We ran SevenNet-l3i5 (machine-learned potential) on the (110) surface of ZnO2 (space group Pa-3) (3.4 Å film) and found that its E_surf is 0.9 J/m2.

When tetragonal Ti2CoPd(110) (space group P4/mmm, No. 123) (5.9 Å film) is calculated with r2SCAN (remark: doubtful), the E_surf is 1.9 J/m2.

When orthorhombic Ni2Zr2Ge3(010) (space group Cmcm, No. 63) (8.5 Å film) is calculated with LDA (remark: doubtful: it includes the strain energy of another functional's geometry), the E_surf is 1.2 J/m2.

When orthorhombic K2AuAgO4(010) (space group Amm2, No. 38) (6.4 Å film) is calculated with HSEsol (remark: doubtful: it includes the strain energy of another functional's geometry), the E_surf is 0.2 J/m2.

We ran LDA on trigonal In2Te(0001) (space group P-3m1, No. 164) (5.5 Å film) and found that its E_surf is 0.5 J/m2.

When the (11-20) surface of InAlAsSb (space group R3m) (8.6 Å film) is calculated with SevenNet-0+D3(BJ) (machine-learned potential), the E_surf is 0.6 J/m2.

When orthorhombic BaSn2O3(001) (space group Imma, No. 74) (15.4 Å film) is calculated with PBEsol, the E_surf is 0.3 J/m2.

We ran r2SCAN on the (11-20) surface of SnGe4SSe4 (space group R3m) (3.9 Å film) and found that its E_surf is 0.2 J/m2.

We ran r2SCAN+rVV10 on tetragonal Ru2NiCu(110) (space group P4/mmm, No. 123) (3.6 Å film) and found that its E_surf is 2.8 J/m2.

When orthorhombic ScGaAl(100) (space group Pnma, No. 62) (9.9 Å film) is calculated with BEEF-vdW (remark: doubtful: it includes the strain energy of another functional's geometry), the E_surf is 1.6 J/m2.

We ran BEEF-vdW on tetragonal Hf4CN(100) (space group I41md, No. 109) (3.8 Å film) (remark: doubtful: it includes the strain energy of another functional's geometry) and found that its E_surf is 2.3 J/m2.

We ran PBEsol on orthorhombic BaSrAu4(100) (space group Immm, No. 71) (7.1 Å film) and found that its E_surf is 0.8 J/m2.

We ran PBEsol on hexagonal HfGe2(0001) (space group P6222, No. 180) (16.3 Å film) and found that its E_surf is 1.8 J/m2.

We ran PET-OMat-S (machine-learned potential) on orthorhombic IrB2(100) (space group Pmmn, No. 59) (7.8 Å film) and found that its E_surf is 1.8 J/m2.

When the (110) surface of TiTaFeCo (space group F-43m) (6.3 Å film) is calculated with PBEsol, the E_surf is 2.3 J/m2.

When monoclinic In4GaAs4Sb(010) (space group Cm, No. 8) (6.5 Å film) is calculated with r2SCAN, the E_surf is 0.6 J/m2.